DFT results

| Crystal | System | Method | Remark | Result |
|---|---|---|---|---|
| HNEtMe adsorbed on amorphous Al2O3 with 7.2 OH per nm² | undissociated, 0.90 molecules/nm² | r²SCAN+rVV10 | one small patch, and a learned potential made the glass; the surface is metastable, as it has a lower form | net Bader charge on the adsorbate 0.02 e; vacuum level shift on adsorption -0.61 eV |
| surface-bound MoF on silicon-terminated tetragonal MoSi$_{2}$(112) | - | rev-vdW-DF2 | some starts fell apart, so it may be short-lived | net Bader charge on the adsorbate 0.04 e; work function change on adsorption (one adsorbate per 1.24 nm²) 0.37 eV; highest harmonic wavenumber of the adsorbate 609 cm-1 |
| CH3CC adsorbed on Ru(0001) | - | rev-vdW-DF2 | - | net Bader charge on the adsorbate -0.70 e; work function change on adsorption (one adsorbate per 1.02 nm²) -0.41 eV; highest harmonic wavenumber of the adsorbate 3016 cm-1 |
| ScHBr$_{2}$ on the mixed aluminum/scandium-terminated Al$_{3}$Sc (111) surface | - | rev-vdW-DF2 | - | net Bader charge on the adsorbate -0.74 e; work function change on adsorption (one adsorbate per 1.16 nm²) 0.06 eV; highest harmonic wavenumber of the adsorbate 1078 cm-1 |